r2SCAN meta-GGA run on m-HfO₂, Lu_{Hf}-F_{O} pair, charge 0, on the O site with 3 Hf at 2.04 to 2.14 Å (remark: such values missed their lab check, which had only other elements; the frozen core may make Hf's shifts 10 to 20% too large) finished: Hf 4f XPS binding energy shift from the pristine host (initial-state approximation, one atom 2.8 Å away from the defect center) = 0.23 eV, Hf 4f XPS binding energy shift from the pristine host (initial-state approximation, one atom 3.1 Å away from the defect center) = 0.25 eV